| Compound | Space group | System | Theory | Remark | Result |
|---|---|---|---|---|---|
| InGa₄P₂As₃ | Imm2 | uniaxially strained by -1% along [010] | hybrid DFT (HSE06) | - | computed smallest direct gap 1.474 eV; energy relative to the unstrained cell 0.994 meV/atom; uniaxial stress, positive in tension 2.078 GPa |
| HfRe₂S₃Se₂Te | Cm | - | rev-vdW-DF2 | - | computed smallest direct gap 0.831 eV |
| TlBiSTe | R3m | - | hybrid DFT (HSE06) | - | computed smallest direct gap 1.012 eV |
| CsBi2NbSe6 | C2/m | - | GW (G0W0 from r2SCAN) | - | computed smallest direct gap 1.317 eV |
| C₂H₇N₃S₂ | P1̄ | pressure: 2 GPa | HSE06+D3(BJ) | - | computed smallest direct gap 2.389 eV |
| SnGe₆Se₃S₂Te₂ | Imm2 | - | hybrid DFT (HSE06) | - | computed smallest direct gap 0.324 eV |
| SbP₃Se₆ | P2₁/m | - | evGW@r2SCAN | - | computed smallest direct gap 0.821 eV |
| LaY₃Hf₄O₁₄ | R3̄m | (0001)-plane biaxial strain: -0.5% | DFT (PBEsol) | - | computed smallest direct gap 3.422 eV |
| SnSiGe2 | Amm2 | - | hybrid DFT (HSE06) | - | computed smallest direct gap 0.612 eV |
| NaTl₂TaSe₄ | I4̄2m | - | rVV10 | - | computed smallest direct gap 1.743 eV |
| Rb₂Sn₂O₃ | R3̄m | applied [11̄00]–[0001] shear of +2.4% | DFT (PBEsol) | - | computed smallest direct gap 0.933 eV |
| GaAl₃P₃As | P3m1 | - | DFT (PBEsol) | - | computed smallest direct gap 1.437 eV |
| NaHgPbSb | F4̄3m | - | DFT (r2SCAN) | doubtful: the gap is so narrow that the bands may be crossed or inverted | computed smallest direct gap 0.485 eV |
| AgNCO | Pm | - | DFT-LDA | - | computed smallest direct gap 1.403 eV |
| K₃BBi₂ | C2/c | - | hybrid DFT (HSE06) | - | computed smallest direct gap 1.645 eV; hole mass (harmonic mean over directions) 0.543 m_e |
| ZrTi4S10 | P-3m1 | - | rVV10 | doubtful: the gap is so narrow that the bands may be crossed or inverted | computed smallest direct gap 0.376 eV |